{"formula": "ordered Hf2Sn0.5Ge0.5", "sg": "No. 124", "case": "(1 0 1) slab, 6.3 Å slab", "xc": "LDA", "remark": "doubtful: it includes the strain energy of another functional's geometry", "specific surface energy [J m⁻²]": 2.11}
{"formula": "Sr2PtSn6", "sg": "P-3m1", "case": "(0001) surface, 12.0 Å film", "xc": "LDA", "remark": "doubtful: it includes the strain energy of another functional's geometry", "specific surface energy [J m⁻²]": 0.76}
{"formula": "Ru2PtAg", "sg": "No. 160", "case": "(11-20) slab, 4.1 Å slab", "xc": "r2SCAN", "specific surface energy [J m⁻²]": 2.26}
{"formula": "Ti3Ir2Pt", "sg": "No. 123", "case": "(1 1 0) slab, 8.1 Å slab", "xc": "SOGGA", "remark": "doubtful: it includes the strain energy of another functional's geometry", "specific surface energy [J m⁻²]": 2.63}
{"formula": "Ti2Pd2Sn", "sg": "No. 166", "case": "(10-11) slab, 7.4 Å slab", "xc": "PBEsol", "specific surface energy [J m⁻²]": 1.81}
{"formula": "BaLaS2F", "sg": "No. 129", "case": "(1 0 0) slab, 6.3 Å slab", "xc": "r2SCAN+SOC", "specific surface energy [J m⁻²]": 0.82}
{"formula": "K4BeP2", "sg": "No. 166", "case": "(11-20) slab, 13.8 Å slab", "xc": "WC", "remark": "doubtful: it includes the strain energy of another functional's geometry", "specific surface energy [J m⁻²]": 0.42}
{"formula": "BaPtAl2", "sg": "Cmcm", "case": "(001) surface, 7.3 Å film", "xc": "HSE06", "remark": "doubtful: it includes the strain energy of another functional's geometry", "specific surface energy [J m⁻²]": 1.01}
{"formula": "Sc2ZrN2", "sg": "R-3m", "case": "(11-20) surface, 8.0 Å film", "xc": "HSE06", "remark": "doubtful: it includes the strain energy of another functional's geometry", "specific surface energy [J m⁻²]": 2.12}
{"formula": "Ta2Pt", "sg": "No. 140", "case": "(1 0 0) slab, 12.7 Å slab", "xc": "PBEsol", "specific surface energy [J m⁻²]": 2.82}
{"formula": "InAl2NAs2", "sg": "No. 156", "case": "(11-20) slab, 7.7 Å slab", "xc": "r2SCAN", "specific surface energy [J m⁻²]": 0.73}
{"formula": "Y8FeGa2", "sg": "C2/m", "case": "(110) surface, 9.5 Å film", "xc": "PBEsol", "specific surface energy [J m⁻²]": 1.07}